Calculated properties

Crystal, Space group, System, Functional, Remark, Result
cubic diamond (carbon), -, "W_C defect, overall spin moment 0 μB when the defect charge is -2, 1 μB when it is -3", HISS, "an unsure charge correction; such barriers missed their lab check, and real ones can be far lower", classical capture barrier from the configuration-coordinate curves (electron capture at charge -2) 0.00 eV; Marcus capture barrier (electron capture at charge -2) 0.00 eV
"thermal ALD Mo on Mo(110), pulse sequence Mo(C6H6)2 → O2 → H2", -, "doses: 10 Pa for 2 s then 100 Pa for 10 s then 100 Pa for 10 s, with 5 s purges", a mean-field microkinetic model on r2SCAN+rVV10//rev-vdW-DF2 (worse than guessing on published processes), "this model missed its lab check; the model has no sink for the precursor's carbon, so any that stays limits growth; saturation is unsure, as dense layers rebuild the surface; unlimited, CVD-like growth from an endless supply of gas, with solid MoC favoured", net Mo growth per cycle (300 °C) 580 atoms/nm²
titanium monosilicide, "Pnma, #62", "randomly distributed Si vacancies, 24% of Si sites or 12.0 defects per 100 total sites, initial magnetic moments parallel, no phonons, isotropic average", PBEsol + Kubo-Greenwood, "may be somewhat high, as the method gives the perfect crystal a resistivity too; the host has few or slow carriers, so it may be off severalfold; the lattice partly rebuilt itself on relaxing; a cell changed shape, which a film might not allow; not fully relaxed; relaxed without spin", residual resistivity of one spin channel alone (spin parallel to the starting moments) 360 μΩ cm; residual resistivity of one spin channel alone (spin antiparallel to the starting moments) 360 μΩ cm
a shorted capacitor of polar (Pca21) ZrO2 (001) between Au(111) electrodes, -, "8 cation planes thick, fcc Au strained to fit the film, abrupt single-domain model, polarization counted from cubic fluorite", r2SCAN+rVV10, not checked against measurements; an electrode reconstructed, out-of-plane zero-field polarization of the structure in the film's middle (counted from cubic fluorite) 56.3 μC/cm²; electric displacement field in the film's middle 56.8 μC/cm²; out-of-plane strain in the film's middle (relative to the bulk at the same in-plane lattice) -0.5 %
α-gallium nitride, -, "Be_Ga–Fe_Ga complex, q = 0, S = 3, approximate C1 symmetry", DFT-HSE06, a state with opposed spins is lower; not HSE06's ground state, net spin on all the Be atoms 0.02 electrons; net spin on all the Fe atoms 4.14 electrons; net spin on all the Ga atoms 0.09 electrons; net spin on all the N atoms 1.75 electrons
"AlN(10-10) with one OH on each top Al and one H on each top N, with adsorbed CF2", -, "not dissociated, surface concentration 1.08E14 cm-2", r2SCAN+rVV10, "the surface is metastable, as it has a lower form; at best metastable, as a reacted form is lower in r2SCAN+rVV10", deformation energy of the surface 0.53 eV; deformation energy of the adsorbate 0.25 eV; interaction energy of the deformed adsorbate and surface -1.26 eV; nonlocal dispersion term of the adsorption energy -0.17 eV; zero-point energy change on adsorption 0.07 eV; highest harmonic wavenumber of the adsorbate 1120 cm-1
MnCl2(10-14), -, "reaction Mn(C2H5)* + Cl* → Mn vacancy + MnCl(C2H5)(g) at a top Mn atom (originally bonded to 5 Cl), in-plane supercell area: 1.58 nm2", rev-vdW-DF2//r2SCAN+rVV10, not checked against measurements, desorption energy of the etch product 1.84 eV
titanium disilicide, "Cmcm, #63", "La diffusion via vacancies, Si-site substitution plus Si vacancy, a < c < b cell convention", RPBE on r2SCAN geometries, the same calculation in r2SCAN missed its lab check, activation energy of diffusion at a fixed vacancy concentration -0.09 eV
m-hafnium oxide, -, "Sc_Hf–Vac_O complex, O site in a shell of 3 Hf, mean radius 2.08 Å, charge states +1 and 0 with net moments of 0 μB and 1 μB respectively, the 0 state being metastable", DD-r2SCAN, "the host also self-traps holes; such barriers missed their lab check, and real ones can be far lower", classical capture barrier from the configuration-coordinate curves (hole capture at charge 0) 2.35 eV; Marcus capture barrier (hole capture at charge 0) 1.93 eV
shorted capacitor of polar (Pca21) Hf0.5Zr0.5O2 (001) on Ti-ended TiN(111) and under Mo(110), -, "8 cation planes thick, ordered alloy, rock-salt TiN and bcc Mo strained to fit the film, abrupt single-domain model, polarization counted from cubic fluorite", r2SCAN+rVV10, "not checked against measurements; such voltages were far off in lab checks, mostly with the wrong sign", "built-in voltage (top electron barrier minus bottom, at zero displacement field) 0.90 V"
amorphous gallium zinc oxide with an atomic Ga:Zn ratio of 2:1, -, "O atom (bonded to 2 Ga and 1 Zn; 3.64 Å from the defect) at an O vacancy holding two H (charge +2; as one H on metal and a hydroxyl; the missing O was bonded to 2 Ga and 1 Zn; nearest metals Ga at 1.7 Å, Zn at 2.0 Å, Ga at 2.5 Å, Zn at 2.9 Å and Ga at 3.1 Å)", DFT-r2SCAN, such values missed their lab check; a learned potential made the glass; includes a lasting rearrangement of the glass, quadrupole coupling C_Q of ¹⁷O 5.61 MHz; field-gradient asymmetry η 0.32
IGZO, "P2/m, #10", "W_In–Zn_Ga complex, cation-ordered structure, In site coordinated by 6 O, average distance 2.19 Å, total magnetic moment 1 μB for q = +1 and 2 μB for q = 0, metastable configuration for q = +1", DD-r2SCAN, -, transition level above valence band (+1/0) 3.34 eV; transition level below conduction band (+1/0) 0.74 eV
amorphous Ga2O3, -, "Ga atom (bonded to 5 O; 3.26 Å from the defect) at interstitial H (charge -1; as a hydroxyl; nearest metals Ga at 2.4 Å, Ga at 2.5 Å, Ga at 2.7 Å, Ga at 3.3 Å and Ga at 3.3 Å)", DFT-r2SCAN, "not checked against measurements; a learned potential made the glass; metals trap two of the electrons; includes a lasting rearrangement of the glass; without the cell's charged background, about 0.2 eV higher per unit of positive charge; with the core hole its sign may differ", initial-state Ga 1s binding-energy shift (relative to its element's mean in the defect-free film) -0.41 eV; initial-state Ga 1s binding-energy shift (relative to the same atom without the defect) -0.18 eV
"amorphous mixed oxide of indium, gallium and zinc in the atomic proportions 3:1:2", -, "Zn atom (bonded to 4 O; 3.48 Å from the defect) at an O vacancy with one H 3.6 Å away (charge -1; as H on metal; the missing O was bonded to 3 In and 1 Ga; the metals nearest to the vacant site are Zn at 1.5 Å, Ga at 1.6 Å, In at 2.5 Å, Zn at 2.8 Å and Zn at 3.5 Å)", LAK on r2SCAN geometries, "such values missed their lab check; a learned potential made the glass; it may ionize in a larger cell; metals trap two of the electrons, and in HSE06 such forms are almost never as stable as charge +1", quadrupole coupling C_Q of ⁶⁷Zn 17.3 MHz
a Si vacancy near the interface of SiO2 on Si0.75Ge0.25(110) strained to Si, -, "6.5 Å into the Si0.75Ge0.25 from interface 2, at a site bonded to 2 Ge + 2 Si", DFT-HSE06, one site in one model; one charge is only metastable; a nearby site is lower; a lower state of another sort isn't counted; the defect moves or rebonds away from this site; this method missed its lab check; includes rebonding, vertical level above valence band of Si0.75Ge0.25 (charge -2 to -3) 1.38 eV; relaxation energy after the vertical transition (charge -2 to -3) 0.23 eV; vertical level above valence band of Si0.75Ge0.25 (charge -3 to -2) 1.24 eV; mass-weighted displacement ΔQ between the charge states (-2/-3) 11.5 amu^½ Å
"CH3CCH adsorbate on Ni2Al3(10-11), Al-terminated", -, -, detailed balance with unit sticking on RPBE//rev-vdW-DF2, the same calculation in rev-vdW-DF2 missed its lab check on binding energies, log10 of the desorption rate constant in s⁻¹ (200 °C) -1.8; log10 of the desorption rate constant in s⁻¹ (300 °C) 1.6; log10 of the desorption rate constant in s⁻¹ (400 °C) 3.9
"Pb-substituted 4H-SiC (P63mc, 2.78% of Si atoms replaced, dopant density 1.3×10²¹ cm⁻³)", -, "periodic neutral impurity centers of 3m symmetry, hexagonal site with a first shell of 4 C, pristine r2SCAN lattice vectors, non-SOC calculation", LAK on r2SCAN geometries, "not checked against measurements; another form is close in energy, and other methods may prefer it", number of free carriers per dopant in the host's bands 0.00
orthorhombic (Pca2_1) Hf0.5Zr0.5O2(001) ferroelectric capacitor with Ti-terminated TiN(111) electrodes at zero bias, -, "8 cation planes thick, ordered alloy, rock-salt TiN strained to the film, abrupt single-domain model, polarization relative to cubic fluorite, Mo in place of the metal of the electrode's first plane at the top interface, polarized away from the top interface", LDA on r2SCAN+rVV10 geometries, the same calculation in HSE06 missed its lab check; the film became distorted at an interface, electron barrier (interface that the polarization points away from) 1.10 eV; electron barrier (interface that the polarization points toward) 0.29 eV; hole barrier (interface that the polarization points away from) 2.85 eV; hole barrier (interface that the polarization points toward) 3.65 eV
surface reaction SiH2Cl2* → SiH2Cl* + Cl* on silicon-terminated NbSi2(10-12) precovered with 7.8 CH3/nm², -, periodic surface cell of 1.53 square nanometres, harmonic transition-state theory on RPBE//rev-vdW-DF2, "the surface itself rearranges; it may split as it lands; the layer rearranges into a higher form than its reference, and a lower one may exist; may include a further rebuilding of the surface; the reactant is unbound in this method, so this means little", log10 of the forward rate constant in s⁻¹ (200 °C) -10.1; log10 of the forward rate constant in s⁻¹ (300 °C) -6.5; log10 of the forward rate constant in s⁻¹ (400 °C) -4.0
4H-SiC, P63mc, "interstitial Ag, 4H polytype, charge 0, spin 1/2, about Cs symmetry, nucleus: C with 4 Si at 1.79 to 1.91 Å, 1.79 Å from the atom with the most spin", DFT-HSE06, this charge is never the stable one, isotropic ¹³C hyperfine coupling a 33.5 MHz; axial ¹³C hyperfine coupling b (A∥ = a + 2b) 3.64 MHz; net spin on the atom (in its Voronoi cell) 0.040 electrons; net s spin on the atom (in its PAW sphere) 0.005 electrons; net p spin on the atom (in its PAW sphere) 0.015 electrons
amorphous SiO2 with a surface OH concentration of 4.1 × 10¹⁴ cm⁻², -, "etch step (*O)3SiF + PF5(g) → (*O)2SiF2 + *OPF4 (PF5 breaking the Si-O back bond), central Si with r(Si–F) = 1.58 Å and r(Si–O) = 1.60, 1.61, 1.63 Å before reaction, scissile bond 1.60 Å, A_cell = 1.45 nm²", rev-vdW-DF2//r2SCAN+rVV10, "not checked against measurements; one patch of a glass that a learned potential made; one site of one small amorphous model; the reference surface relaxed to a lower form; the surface is metastable, as it has a lower form", "adsorption energy before reaction (negative if bound) -0.37 eV; reaction energy (from the separated reactants to the product) 0.16 eV; reaction energy (from the separated reactants to the product, at the best site found) -1.43 eV"
clean Al(111), -, "Cl atom (bonded to Si) of intact adsorbed SiHCl3, areal coverage of 0.91 per square nanometer", r2SCAN ΔSCF on r2SCAN+rVV10 geometries, "its lab check passed, but had no case like this; partly dissociated, with a bond stretched by over 18%; at best metastable, as a reacted form is lower; a charge-transfer final state, so the main line may lie higher", "core-level Cl 2p3/2 binding energy (from the Fermi level, calibrated to one measured line) 199.20 eV"
zincblende SiGe, -, "Ga_Si–Ga_Si complex, an ordered alloy, charge -1, spin 1/2, about C2v symmetry, nucleus: Ge with 3 Si at 2.39 to 2.40 Å and 1 Ga at 2.45 Å, 3.92 Å from the atom with the most spin, mean of 2 alike", r2SCAN on HSE06 geometries, the cell is far too small for this state; the isotropic part lacks core polarization, isotropic ⁷³Ge hyperfine coupling a -7.39 MHz; axial ⁷³Ge hyperfine coupling b (A∥ = a + 2b) -3.01 MHz
monolayer h-BN, -, "reaction NH3 → NH2* + H* (dissociative adsorption), 1.35 nm² cell", HSE06-D3(BJ)//r2SCAN+rVV10, r2SCAN+rVV10 missed its lab check on barriers, activation barrier (from the adsorbed state) 1.80 eV; transition-state energy (relative to the separated reactants) 1.67 eV; reverse barrier 0.10 eV; overall barrier (largest rise from any state to a later one) 1.80 eV